layered perovskite Ti₂Ca₃O₇, Li atom occupying a Ca lattice site (Li_Ca), 8b site (0.19, 0.24, 0.08)
functional: HSE06 hybrid DFT
transition level (1+/1-) above E_v: 1.18 eV
transition level (1+/1-) below E_c: 2.88 eV